DFT results

θ-aluminum oxide, Ni diffusing interstitially, q=0; DFT-r2SCAN (remark: this method missed its lab check); barrier height for migration in the [0 1 0] direction: 0.44 eV
ordered Hf₀.₅Zr₀.₅O₂ in Pc, Y-on-Hf substitution adjacent to a W-on-Hf substitution, ordered alloy structure; DFT-r2SCAN (remark: some electrons of W_Hf–Y_Hf(-4) may be the host's own); E(2-/4-) - E_VBM: 4.19 eV
Mn1.25V3.75SiB2 in I4/mcm, random alloy; DFT-r2SCAN; heat of formation: -0.64 eV atom⁻¹
Zn₂AlO₂N in Cmc2₁, Tm-on-Zn substitution, at the chemical potentials of the host's decomposition phases; r2SCAN with HSE06 band edges; formation energy in the +1 charge state with the Fermi level at the valence band maximum: -0.97 eV; formation energy in the 0 charge state with the Fermi level at the valence band maximum: 2.29 eV
Pr₆N₃S₄Br in Pnma, (102) facet, terminated by S over 2 Pr, from the bulk band edges; DFT-r2SCAN (remark: 4f levels left out); electron affinity χ: 3.05 eV
Ba6Fe8S15 in I4/m, (110) surface, ending in half a plane of Ba2S over S, from the bulk band edges; DFT-HSE06; electron affinity χ: 2.70 eV
ordered Ga₀.₇₅Al₀.₂₅Sb in P4̄3m, (210) facet, terminated by half a layer of Sb over GaAl, from the bulk band edges; r2SCAN+rVV10; electron affinity χ: 3.90 eV
pucherite (BVO), (011) facet, terminated by BiO (out of BiVO₂) over O, VO (out of BiVO₂) and O, from the bulk band edges; DFT-HSE06; valence band maximum below the vacuum level: 7.28 eV